First-principles data

formula	symmetry	case	method	remark	result
gamma-CoV₂O₆(110) surface	P1̄	O termination above a half layer of O, O, V and V₂O₂, from the bulk band edges	HSE06	-	conduction band minimum below the vacuum level 5.84 eV
NdEr3S6	P21/m	Tb on Nd's site	HSE06	4f levels left out	(0/2+) CTL above the VBM 0.10 eV; (0/2+) CTL below the CBM 1.70 eV
double perovskite La₂ZnPtO₆	-	native O interstitial	r²SCAN with HSE06 band edges	further charges may be stable	(2−/0) CTL above the VBM 2.19 eV; (2−/0) CTL below the CBM 1.16 eV
CaY2S4	Pnma	-	r²SCAN	-	calculated bandgap 1.93 eV